With DD-PBE0, we obtain for H8N2ClF (space group F-43m) (at 7.5 GPa) a calculated min. direct gap of 9.893 eV.
With HLE16, we obtain for monoclinic Cu2B2S3Se (space group Pc) (+1.5% [100] uniaxial strain) a calculated min. direct gap of 2.857 eV.
Calculations on cubic SnTiBa2O6 (space group Fm-3m) ((001) plane strained biaxially by -0.75%) with PBEsol yield a calculated min. direct gap of 3.104 eV.
With HSE06, we obtain for orthorhombic AgNCO (space group Cmcm) a calculated min. direct gap of 3.469 eV.